Calculated properties

r2SCAN+rVV10 gives Mo2RbBr7 (C2, #5) a largest local moment of 2.11 μ_B and a magnetic polarization J of 0.24 T.